We ran a collision-limit estimate on r2SCAN-D4//PBE0-D3(BJ) on the gas-phase reaction Zr(OMe)4(py) → Zr(OMe)4 + pyridine (py: pyridine) (remark: not checked against measurements) and found that its upper-bound log10 k(p→∞) at 200 °C, with k in s⁻¹ is 11.4 and its upper-bound log10 k(p→∞) at 300 °C, with k in s⁻¹ is 12.5. When the reaction O-[C4H12NSi]* + HfCpCl3 → O-Hf(C5H5)Cl2* + [C4H12NSi]Cl (HfCpCl3 = trichloro(cyclopentadienyl)hafnium) at a full inhibitor layer of bis(dimethylamino)dimethylsilane (bound by SiMe2(NMe2)2 + H* → SiC4H12N* + C2H7N; 2.1 per nm²), less one molecule per cell, on OH-terminated amorphous SiO2 (4.1 OH nm⁻²) (surface cell area 1.45 nm²) is calculated with r2SCAN+rVV10 (remark: not checked against measurements; one patch of a glass that a learned potential made; the reference layer relaxed to a lower form; the slab has a lower form), the transition-state level, with the zero of energy at the separated reactants is 1.06 eV, the barrier height measured from the adsorbed state is 1.78 eV, the reaction energy before product desorption, relative to the separated reactants is 0.08 eV and the reaction energy from the separated reactants to the separated products is 0.33 eV.